Calculated properties

Co2Ni2Pt (C2/m) was studied in r²SCAN, where its plasma frequency equals 6.03 eV, its rms Fermi velocity equals 4.11 ×10⁵ m/s, its resistivity times mean free path equals 7.50 ×10⁻¹⁶ Ω m², its lowest plasma frequency equals 5.88 eV, its highest plasma frequency equals 6.18 eV and its resistivity times mean free path along best axis equals 7.10 ×10⁻¹⁶ Ω m².

Within r²SCAN, La5Ta2O12 (C2/m) is found to have an electrons per atom (filled shells, La 5d) of 1.1, a band centre from the valence band top (filled shells, La 5d) of -4.84 eV, an electrons per atom (filled shells, La 4f) of 0.2, a band centre from the valence band top (filled shells, La 4f) of -3.93 eV, an electrons per atom (filled shells, Ta 5d) of 2.5 and a band centre from the valence band top (filled shells, Ta 5d) of -5.88 eV.

ScMgZrPd (P4mm) was studied in r²SCAN, where its unscreened plasma energy of free electrons equals 3.68 eV, its least unscreened plasma energy over polarisations equals 3.62 eV, its lowest plasmon equals 13.37 eV, its plasmonic quality −ε1/ε2 at 633 nm equals 0.44, its sunlight absorbed by an opaque piece equals 37 % and its daylight through a 10 nm film equals 26 %.

Within r2SCAN+rVV10, TlOsCl5 (P-1) is found to have a hole mass (along [10−1]) of 1.3 m_e, a hole mass (at 4° from b) of 6.3 m_e and a hole mass (at 21° from [1−11]) of 18 m_e.